r²SCAN+rVV10 predicts that BiSb7Te12 (C2/m, monoclinic) has an exfoliation energy of 19.9 meV/Å², an exfoliation energy of 64 meV/atom, a layer ionisation energy of 5.15 eV and a layer electron affinity of 4.21 eV. r2SCAN gives ordered Mg0.5Zn0.5S(001) surface (P-4m2, tetragonal) (top layer a half-occupied layer of Zn, then S, from the bulk band edges) an electron affinity of 3.17 eV. r²SCAN on a learned potential's paths predicts that boron vacancy diffusion in BNbNi (Cmcm, orthorhombic) (path: the easiest) has a migration barrier of 1.44 eV. r²SCAN+rVV10 with HSE06 band edges predicts that C17H16N2 (P-1, triclinic) has a p type limit above valence band of 1.18 eV and a n type limit below conduction band of 0.43 eV. r²SCAN+rVV10 predicts that TlAgICl (P3m1) has an energy above hull of 62 meV/atom, a cohesive energy of 2.75 eV/atom, a density of 5.74 g/cm³ and a formation energy with spin-orbit coupling of -0.630 eV/atom. r2SCAN gives In3IrPtTi3(11-20) surface (P-6, hexagonal) (top layer a half-occupied layer of In, then In) a work function of 4.11 eV. r2SCAN gives the (0001) surface of VB3 (R-3m) (ending in B over B and V) a surface energy of 4.05 J/m². r2SCAN predicts that In4Rh2Sc5(100) surface (Pbam, orthorhombic) (top layer Sc, then In) has an outer atoms move out from slab middle (Sc) of -0.36 Å. r²SCAN with HSE06 band edges gives F on S's site in CaIn2S4 (Cccm) (site 8l at 0.21 0.93 0, in the growth that favours it most) (remark: further charges may be stable) a formation energy with Fermi level at valence band top (charge +1) of -0.39 eV, a formation energy with Fermi level at valence band top (charge 0) of 1.80 eV and a formation energy with Fermi level at valence band top (charge -1) of 3.87 eV. r2SCAN gives Ga3Pt5(010) surface (Cmmm, orthorhombic) (top layer a half-occupied layer of Pt, then Ga) a tensile surface stress averaged over directions of 2.9 N/m. r²SCAN with HSE06 band edges predicts that the molybdenum interstitial (Mo(i)) in rhombohedral yttrium oxyfluoride (R-3m, rhombohedral) (remark: further charges may be stable) has a zero phonon line (hole capture at charge +1) of 4.01 eV, a relaxation energy (hole capture at charge +1) of 1.23 eV, a mean phonon energy (hole capture at charge +1) of 48 meV, a lower bound on the Huang Rhys factor (hole capture at charge +1) of 25.6, a classical barrier to nonradiative capture (hole capture at charge +1) of 1.57 eV and an emission peak if radiative (hole capture at charge +1) of 2.78 eV. r2SCAN gives the (31-1) surface of SrCaN2 (C2/m) (ending in Ca over Sr2N4) a filled surface states above valence top of 0.11 eV and a tensile surface stress averaged over directions of 1.0 N/m. r²SCAN with HSE06 band edges gives nitrogen incorporated on the germanium sublattice (N(Ge)) in dicalcium germanide (Pnma, orthorhombic) (defect formation energy minimized over growth conditions) a formation energy with Fermi level at valence band top (charge +1) of 0.86 eV, a formation energy with Fermi level at valence band top (charge 0) of 1.30 eV, a formation energy with Fermi level at valence band top (charge -1) of 2.18 eV and a formation energy with Fermi level at valence band top (charge -2) of 3.06 eV. r2SCAN gives electron self-trapping in calcium scandate (Fd-3m, cubic) a level below conduction band of 0.66 eV and a distortion energy of 0.66 eV. r2SCAN predicts that BaGeNiSn2(001) surface (I4mm, tetragonal) (top layer Ba, then Ge and, on the other side, top layer Ni, then 2 Sn) has a mean surface energy of 0.83 J/m² and a mean tensile surface stress averaged over directions of -0.1 N/m. r²SCAN+rVV10 predicts that Ba3InO(110) surface (Pm-3m, cubic) (top layer a half-occupied layer of Ba, then BaInO) has a tensile surface stress averaged over directions of 0.7 N/m. r²SCAN with HSE06 band edges predicts that a zinc-on-selenium antisite (Zn(Se)) in Be2Se3Zn (Cc, monoclinic) (at (0.1, 0.42, 0.37) on Wyckoff site 4a, growth optimized to form this defect) (remark: further charges may be stable) has a formation energy with Fermi level in mid gap of 3.54 eV. r2SCAN predicts that MgO4Te(11-1) surface (P2/c, monoclinic) (top layer O, then O and O) has an outer atoms move out from slab middle (O) of -0.06 Å. r²SCAN with HSE06 band edges gives Y2ZnO4 (C2/m) a p type limit above valence band of 1.08 eV and a n type limit below conduction band of 1.36 eV. HSE06 gives Ba3O9Sc4(02-27) surface (R-3m, rhombohedral) (top layer Ba (out of Ba3O9Sc4), then Ba2Sc4O9 (out of Ba3O9Sc4) and Ba3O9Sc4, from the bulk band edges) an ionization potential of 4.32 eV. r2SCAN gives Au migration by the interstitial mechanism in TiO2 (rutile, charge +1) (remark: this method missed its lab check) a migration barrier (along [0 0 1]) of 0.70 eV. r²SCAN with HSE06 band edges gives a germanium-on-nitrogen antisite (Ge(N)) in chalcopyrite BeGeN2 (in equilibrium with the competing phases the host would decompose into) a formation energy with Fermi level in mid gap of 6.73 eV. r2SCAN predicts that a single aluminum impurity atom in Ru7W (P-6m2, hexagonal) (remark: it replaces Ru) has a heat of solution at saturation of 1.06 eV and a change of volume of 0.7 Å³ per solute atom. HSE06 gives Ba3O7Ti2(010) surface (Fmm2, orthorhombic) (top layer BaO, then TiO2, from the bulk band edges) an electron affinity of 0.14 eV.